Calculated properties

| compound | space group | system | functional | remark | ΔE relative to the Amm2 ordered structure (67% unlike pairs) [meV/atom] |
|---|---|---|---|---|---|
| Mg4La2AuAg | Amm2 | ordered, space group Amm2, 44% unlike pairs | HSE06 | doubtful: it includes the strain energy of another functional's geometry | -1.314 |